DFT results

When wurtzite GaN doped with 12.5% B on the cation sites (zero pressure, single Ga42B6N48 SQS realization, uniform (no nucleation or domain walls) switching through the layered hexagonal structure) is calculated with r2SCAN, the spontaneous polarization Ps (half the switched charge along c) is 140.3 μC/cm². We ran r2SCAN on Si-vacancy-assisted migration of Si-site P in 4H-CSi [P63mc, hexagonal] (path: the lowest for long-range travel within one plane, charge -2) (remark: a rival form or path lies close; the supercell may bias an open shell's anisotropy; not checked against measurements) and found that its lowest principal value of the elastic dipole difference, saddle point minus orientation-averaged ground state (positive = expansive) is -12.5 eV, its ΔP2 (ΔP1 ≤ ΔP2 ≤ ΔP3), principal values of the saddle-point elastic dipole minus the orientation-averaged ground-state dipole, positive = expansive is -0.4 eV and its max. principal value of the migration dipole tensor, transition state minus orientational average of the ground state (> 0 for expansion) is 10.6 eV. When an O atom (bonded to 3 In and 1 Zn at 1.99 to 2.23 Å) in amorphous InGaZnO_x (In/Ga/Zn molar ratio 10/1/1) (quenched structure 4, no defects) is calculated with r2SCAN (remark: such values missed their lab check; a learned potential made the glass), the ¹⁷O quadrupole coupling constant (C_Q) is -2.81 MHz and the asymmetry parameter of the nuclear quadrupole interaction is 0.74. We ran r2SCAN with semicore states on an O atom (bonded to 2 In and 1 Zn at 1.98 to 2.12 Å) in amorphous InGaZnO_x (In/Ga/Zn molar ratio 5/1/3) (quenched structure 4, no defects) (remark: such values missed their lab check; a learned potential made the glass) and found that its ¹⁷O quadrupole coupling constant (C_Q) is 5.64 MHz. When gaseous MoCp(OH)⁺ (quartet, cation of: (cyclopentadienyl)(hydroxo)molybdenum) is calculated with r2SCAN-D4//ωB97X-D3(BJ) (remark: the doublet is spin-contaminated, so the true gap may differ much), the relative electronic energy of the doublet state (quartet = 0) is 0.49 eV. We ran rev-vdW-DF2 on the reaction Ir(C2H4)(Cp)* → Ir(C2H4)* + (Cp)* on Si-terminated IrSi(011) (axes b < a < c) and found that its r(Ir···C) of the scissile bond in the transition structure is 2.52 Å, its rigid-slab imaginary frequency at the first-order saddle point, given as a positive number is 111 cm-1, its total net Bader charge of the adsorbed species in the TS geometry is -0.94 e and its ZPE(TS) − ZPE(reactant state) is -0.07 eV. When the gas-phase reaction Si(OCH3)3(CH2CH2CH3) + cyclo[NHSiH2NHSiH2] → Si(OCH3)2(CH2CH2CH3)(cyclo[NSiH2NHSiH2]) + CH3OH (second reactant: a molecular model of a silazane ring of two Si; surface modeled: silicon nitride) is calculated with transition-state theory with Eckart tunneling on PBE0-D3(BJ)//ωB97X-D3(BJ) (remark: not checked against measurements; a structure keeps a stray imaginary mode), the log10 of the high-pressure-limit rate constant (cm³ molecule⁻¹ s⁻¹) at 100 °C is -31.7, the log10 of the high-pressure-limit rate constant (cm³ molecule⁻¹ s⁻¹) at 200 °C is -28.5, the log10 of the high-pressure-limit rate constant (cm³ molecule⁻¹ s⁻¹) at 300 °C is -26.4 and the log10 of the high-pressure-limit rate constant (cm³ molecule⁻¹ s⁻¹) at 400 °C is -24.8. When an O atom (bonded to 1 H at 0.99 Å, 2 Zn at 2.03 to 2.06 Å and 1 In at 2.23 Å; bonded to the added H; 3.0 Å into the amorphous InGaZnO4 from the interface) at interstitial H (charge +1; 2.2 Å into the amorphous InGaZnO4 from the interface) in a stack of a-Al2O3/a-InGaZnO4 stack is calculated with PBEsol ΔSCF on HSE06 geometries (remark: atoms' shifts narrowly missed their lab check; one small model of the interface; includes a wider rearrangement of the stack), the ΔBE (O 1s, same atom, with defect minus without) is 1.31 eV, the initial-state term of ΔEB(O 1s) relative to the same atom in the defect-free model is 0.68 eV and the final-state term of ΔEB(O 1s) relative to the same atom in the defect-free model is 0.63 eV. When Hf-site Sc in t-HfO2 is calculated with r2SCAN with HSE06 band edges (remark: such peaks were too low in GaN; this method missed its lab check on levels), the emission maximum assuming radiative electron capture by a center of charge 0 is 3.73 eV. When the Ir(111) surface step *Ir(acac)2 → *Ir(CH3C(O)CC(CH3)O)(acac) + *H (acac: acetylacetonate) is calculated with rev-vdW-DF2, the r(C···H) of the scissile bond in the transition structure is 1.50 Å, the rigid-slab imaginary frequency at the first-order saddle point, given as a positive number is 874 cm-1, the total net Bader charge of the adsorbed species in the TS geometry is -0.31 e and the ZPE(TS) − ZPE(reactant state) is -0.24 eV. When a vacancy on the Si sublattice complexed with an O-on-N antisite in N2OSi2 [Cmc21, orthorhombic] (charge 0, spin 1/2, about C1 symmetry, nucleus: O with 2 Si at 1.62 to 1.64 Å, 3.56 Å from the atom with the most spin) is calculated with PBEsol on HSE06 geometries, the ¹⁷O Fermi contact term is -19.1 MHz, the anisotropic ¹⁷O hyperfine coupling constant b (A∥ = a + 2b) is -3.36 MHz, the ¹⁷O CQ is -5.41 MHz and the local spin population from Voronoi analysis is 0.021 electrons. When C2H6(a) → 2 CH3(a) over the Al/Ir-terminated IrAl(110) facet is calculated with harmonic transition-state theory on RPBE//rev-vdW-DF2 (remark: the reactant is unbound in this method, so this means little), the decadic logarithm of the forward rate coefficient in s⁻¹ at 200 °C is -21.9, the decadic logarithm of the forward rate coefficient in s⁻¹ at 300 °C is -16.2 and the decadic logarithm of the forward rate coefficient in s⁻¹ at 400 °C is -12.1.